We ran PBE on the (11-20) surface of CSi7 (P3m1) (9.1 Å film) and found that its conduction band minimum below the vacuum level is 4.47 eV.
We ran PBE+D3(BJ) on an isolated sheet of Bi3SbSe2Te4 (Pm, No. 6) (1L) (remark: doubtful) and found that its conduction band minimum below the vacuum level is 4.38 eV.
We ran SCAN on the (100) surface of Ga2Al3Sb5 (Imm2) (8.7 Å film) and found that its conduction band minimum below the vacuum level is 4.05 eV.
When a sheet of WMoS4 (C2/m) (2 layers) is calculated with PBE+D3(BJ), the conduction band minimum below the vacuum level is 4.09 eV.
We ran PBE+D3(BJ) on an isolated sheet of 2H-stannic sulfide (P-3m1, No. 164) (2-layer stack) and found that its conduction band minimum below the vacuum level is 5.20 eV. When SnS2 (P-3m1) is measured, the electron affinity is 4.2 eV.
We ran PBEsol on the CdCrSe2(11-20) surface (R3m, No. 160) (4.2 Å thick) and found that its conduction band minimum below the vacuum level is 4.07 eV.
When the (11-20) surface of Al2PAs (R3m) (9.9 Å film) is calculated with PBE, the conduction band minimum below the vacuum level is 4.64 eV.
We ran HSE06@PBE on the (11-20) surface of Al2AsSb (R3m) (8.5 Å film) and found that its conduction band minimum below the vacuum level is 3.87 eV.